DFT results

TaGaBr₆ (space group #12) was studied in r2SCAN+rVV10, where its theoretical layer band gap equals 0.93 eV and its theoretical layer band gap with spin-orbit coupling equals 0.90 eV.
Within r2SCAN with HSE06 band edges, the point defect Zr_La in GaLaOS₂ (space group #57) is found to have a zero phonon line (hole capture at charge 0) of 1.94 eV, a relaxation energy (hole capture at charge 0) of 0.63 eV, a mean phonon energy (hole capture at charge 0) of 31 meV, a classical barrier to nonradiative capture (hole capture at charge 0) of 0.68 eV, an emission peak if radiative (hole capture at charge 0) of 1.31 eV and an emission width at 300 K (hole capture at charge 0) of 0.45 eV.
Within r2SCAN with HSE06 band edges, the point defect O_N in WYN₃ (space group #15) (Wyckoff site 8f, x = 0.13, y = 0.24, z = 0.15) (remark: further charges may be stable) is found to have a transition level above valence band (+1/0) of 2.75 eV and a transition level below conduction band (+1/0) of 0.63 eV.
Within r2SCAN with HSE06 band edges, the point defect Teᵢ in beta-TeO₃ is found to have a transition level above valence band (+6/+5) of 0.58 eV, a transition level below conduction band (+6/+5) of 2.35 eV, a transition level above valence band (+5/+4) of 0.58 eV and a transition level below conduction band (+5/+4) of 2.35 eV.
the (100) BeCd₄S₅ surface (space group #82) (S-terminated, with Cd and Cd beneath) was studied in r2SCAN meta-GGA, where its filled surface states above valence top equals 1.05 eV and its tensile surface stress averaged over directions equals 0.3 N/m.
Within r2SCAN with HSE06 band edges, the point defect V_Ti in karrooite (Ti₂MgO₅) (space group #63) (remark: further charges may be stable) is found to have a transition level above valence band (-1/-2) of 2.21 eV, a transition level below conduction band (-1/-2) of 2.27 eV, a transition level above valence band (-2/-3) of 2.46 eV, a transition level below conduction band (-2/-3) of 2.02 eV, a transition level above valence band (-3/-4) of 2.64 eV and a transition level below conduction band (-3/-4) of 1.84 eV.
The neutral point defect V_Ni in NiTaAs (space group #62) (μ_Ni at the Ni-rich limit) was studied in r2SCAN meta-GGA, where its unrelaxed formation energy equals 0.41 eV and its change of net moment equals 0.0 μB.
Within r2SCAN+rVV10 with HSE06 band edges, Zn₂CaSb₂ (space group #164) is found to have a p type limit above valence band of -0.86 eV and a n type limit below conduction band of 0.08 eV.
In the lab, Sb2Te3 (R-3m) shows a formation enthalpy of -56.5 kJ/mol, or -0.117 eV/atom (rhombohedral, 298 K). Within r2SCAN+rVV10, rhombohedral Sb2Te3 (space group R-3m) is found to have an energy of formation of -0.13 eV/atom.
the (013) MoZnTeO₆ surface (space group #18) (terminated by a half-occupied layer of O, with a half-occupied layer of Te, O (out of ZnO₂), a half-occupied layer of O, Mo, O, O, a half-occupied layer of O, ZnO (out of ZnO₂), a half-occupied layer of Te, ZnO₂, a half-occupied layer of O and Mo beneath) was studied in r2SCAN+rVV10, where its theoretical gap at face equals 3.00 eV.
The point defect N_S in SnCuEr₃S₇ (space group #173) (Wyckoff position 2b at (1/3, 2/3, 0.82), growth conditions that minimize the defect formation energy) was studied in r2SCAN with HSE06 band edges (remark: further charges may be stable), where its formation energy with Fermi level in mid gap equals 2.30 eV.
Within r2SCAN+U, the (010) Na₂VO₈P₂ surface (space group #14) (Na-terminated, with O and O beneath) is found to have a moment within spheres of topmost atoms (V) of 0.73 μB.
C₈H₆Br₂CdN₄ (space group #63) was studied in r2SCAN+rVV10, where its exfoliation energy equals 25.8 meV/Å², its exfoliation energy equals 56 meV/atom, its layer ionisation energy equals 5.31 eV, its layer electron affinity equals 4.56 eV and its layer thickness between outermost nuclei equals 4.77 Å.
Within r2SCAN+rVV10 with HSE06 band edges, N on Se's site in La3CuGeSe7 (space group P63) (site 6c at 0.1 0.58 0.26) is found to have a transition level above valence band (0/-1) of 0.41 eV and a transition level below conduction band (0/-1) of 1.73 eV.
Within HSE06 hybrid DFT, the (310) GaCu₂LaSr₂O₇ surface (space group #46) (Cu-terminated, with Ga beneath, from the bulk band edges) is found to have an ionization energy of 5.18 eV.
Within r2SCAN meta-GGA, the (101̄1) TaLaGe₃ surface (space group #194) (Ge-terminated, with La beneath) is found to have a work function of 3.69 eV.
Within HSE06 hybrid DFT, the (110) surface of MgHg3Te4 (space group P-43m) (ending in Hg2Te2 over MgHgTe2, from the bulk band edges) is found to have an ionization energy of 5.58 eV.
Within r2SCAN meta-GGA, the (101̄0) La₃Ba₂Si₇ surface (space group #189) (Si-terminated, with Ba beneath) is found to have a work function of 3.13 eV.
Si on C's site in 15R-SiC (space group R3m) (site 3a at 0 0 0.05, in the growth that favours it most) was studied in r2SCAN with HSE06 band edges, where its formation energy with Fermi level at valence band top (charge +1) equals 3.18 eV and its formation energy with Fermi level at valence band top (charge 0) equals 3.76 eV.
The point defect C_O in α-AlLi₅O₄ (Wyckoff site 8c, atomic coordinates 0.01, 0.51, 0.75) was studied in r2SCAN with HSE06 band edges (remark: further charges may be stable), where its transition level above valence band (+2/+1) equals 1.95 eV, its transition level below conduction band (+2/+1) equals 4.68 eV, its transition level above valence band (+1/0) equals 2.22 eV, its transition level below conduction band (+1/0) equals 4.41 eV, its transition level above valence band (0/-1) equals 4.39 eV and its transition level below conduction band (0/-1) equals 2.23 eV.
As measured, Ga2ZnTe4 (I-4) has a band gap of 1.35 eV (defect chalcopyrite, 298 K). defect chalcopyrite Ga₂ZnTe₄ (space group #82) was studied in r2SCAN+rVV10, where its theoretical band gap equals 1.38 eV.
The Ag_Zn-V_S associate in zinc blende ZnS (space group #216) was studied in HSE06 hybrid DFT, where its binding energy (positive if they attract) (Ag_Zn(-1) + v_S(+2) → Ag_Zn–v_S(+1)) equals 1.31 eV and its binding energy (positive if they attract) (Ag_Zn(-1) + v_S(0) → Ag_Zn–v_S(-1)) equals 1.45 eV.
The point defect Tm_Ta in TaAlO₄ (space group #60) was studied in r2SCAN with HSE06 band edges (remark: further charges may be stable), where its unpaired electrons outside 4f shells (charge -1) equals 1 and its unpaired electrons outside 4f shells (charge -2) equals 0.00.
Within r2SCAN meta-GGA, the (213̄4) Y₆TeO₁₂ surface (space group #148) (Y₂O₃-terminated, with Y₂TeO₆ beneath, from the bulk band edges) is found to have an electron affinity of 1.96 eV.
Within r2SCAN+rVV10 with HSE06 band edges, O on Sb's site in GaAl4Sb5 (space group Imm2) (site 4d at 0 0.1 0.75, in the growth that favours it most) (remark: further charges may be stable) is found to have a formation energy with Fermi level in mid gap of 2.94 eV.
Within r2SCAN meta-GGA, the (011̄2) beta-LaSc₃B₄O₁₂ surface (terminated by a half-occupied layer of O, with ScB, a half-occupied layer of O and O beneath) is found to have a surface energy of 1.15 J/m2.
As on Ga's site in Ga8As7P (space group F-43m) (site 16e at 0.13 0.13 0.13, in the growth that favours it most) was studied in r2SCAN with HSE06 band edges (remark: further charges may be stable), where its formation energy with Fermi level at valence band top (charge +2) equals 0.37 eV, its formation energy with Fermi level at valence band top (charge +1) equals 0.74 eV and its formation energy with Fermi level at valence band top (charge 0) equals 1.48 eV.
The point defect Hfᵢ in Hf₃SiO₈ (space group #121) was studied in r2SCAN with HSE06 band edges (remark: further charges may be stable), where its transition level above valence band (+4/+2) equals 3.88 eV, its transition level below conduction band (+4/+2) equals 2.44 eV, its transition level above valence band (+2/+1) equals 5.05 eV, its transition level below conduction band (+2/+1) equals 1.27 eV, its transition level above valence band (+1/0) equals 5.17 eV and its transition level below conduction band (+1/0) equals 1.15 eV.
the (101) In₆Y₁₁Ge₄ surface (space group #139) (terminated by 2 In, with Y beneath) was studied in r2SCAN meta-GGA, where its outer atoms move out from slab middle (In) equals -0.31 Å.
Within r2SCAN meta-GGA, the (101̄0) Nb₄CrS₈ surface (space group #194) (terminated by a half-occupied layer of Nb, with 2 S, 2 S, CrNb₂, 2 S, 2 S, 2 Nb and 2 S beneath) is found to have a moment within spheres of topmost atoms (Cr) of 2.63 μB.
Within HSE06 hybrid DFT, the point defect V_Si in Mg₃CaSiN₄ (space group #88) is found to have a transition level above valence band (+4/+3) of 0.60 eV, a transition level below conduction band (+4/+3) of 3.11 eV, a transition level above valence band (+3/+2) of 0.98 eV, a transition level below conduction band (+3/+2) of 2.72 eV, a transition level above valence band (+2/+1) of 1.39 eV and a transition level below conduction band (+2/+1) of 2.32 eV.
Interstitial Sn in MgSnO3 (space group R3c) (in the growth that favours it most) was studied in r2SCAN with HSE06 band edges (remark: further charges may be stable), where its formation energy with Fermi level at valence band top (charge +4) equals -8.19 eV.